pristine am-Al₂O₃ surface, B atom (bonded to 3 Cl, and to O of the surface) of intact adsorbed BCl3, surface coverage 0.90 nm⁻²
functional: r2SCAN ΔSCF on r2SCAN+rVV10 geometries
remark: not checked against measurements; one small patch, and a learned potential made the glass; at best metastable, as a reacted form is lower; a bond of the surface opens
B 1s BE shift from B with 3 bonded Cl neighbors in BCl₃ vapor: -0.80 eV
initial-state component of the B 1s binding energy shift with respect to B coordinated by 3 Cl atoms in gaseous BCl₃: 0.22 eV
screening term in ΔE_B(B 1s) relative to B bound to 3 Cl in BCl₃(g): -1.02 eV

bare MgO(100), B atom (in B2H6; bonded to 3 H, and to O and 2 Mg of the surface) of reacted B2H6 (rearranged), coverage 0.71 per nm²
functional: PBEsol ΔSCF on r2SCAN+rVV10 geometries
remark: not checked against measurements; other products may be lower
chemical shift ΔE_b of the boron 1s binding energy relative to boron bonded to 4 hydrogen atoms and to boron in B₂H₆ vapour: -1.90 eV

wurtzite GaN [P63mc], B on Ga's site next to interstitial Be, charge +2, atom: B with 3 N at 1.45 to 1.55 Å and 1 Be at 1.89 Å, part of the defect
functional: HSE06 ΔSCF on r2SCAN geometries
remark: such values missed their lab check, which had only other elements
B 1s XPS chemical shift vs. B on the Ga site (q = 0): 1.01 eV

hexagonal BN, B_N-B_N complex, at the measured lattice, charge 0, atom: B with 2 N at 1.45 to 1.48 Å and 1 B at 1.76 Å, bonded to the defect's own B
functional: r2SCAN ΔSCF
remark: such values missed their lab check, which had only other elements
B 1s BE shift vs. pristine crystal: -0.28 eV
initial-state contribution to the B 1s core-level shift relative to the perfect crystal: 0.42 eV
screening contribution to the B 1s binding-energy shift with respect to the pristine crystal: -0.70 eV

wurtzite BeO [P63mc], B on Be's site, charge -1, atom: B with 3 O at 1.53 to 1.56 Å and 2 Be at 1.84 to 1.85 Å, part of the defect
functional: HSE06 ΔSCF on r2SCAN geometries
remark: such values missed their lab check, which had only other elements
B 1s XPS chemical shift vs. B on the Be site (q = +1): -4.74 eV